{"compound": "K4AgAuSbAs", "space_group": "Cm", "method": "DFT-PBE", "remark": "doubtful: it includes the strain energy of another functional's geometry", "energy of mixing from K4AgAuSb2 and K4AgAuAs2 in the C2/m structure [meV/atom]": 2.431}